gas-phase reaction NiCp(allyl) → Ni(allyl) + Cp
functional: PBE0-D3(BJ)
shortest Ni-C bond to the ligand that leaves, measured in the reactant before dissociation: 2.065 angstrom
largest Ni-C separation between the centre and the leaving ligand in the reactant: 2.161 angstrom
overall Wiberg-Mayer bond order between the leaving ligand and the rest of the complex: 0.86
Bader fragment charge of the leaving ligand before dissociation: -0.36 e
bond snapping energy (electronic, unrelaxed fragments): 408 kJ mol⁻¹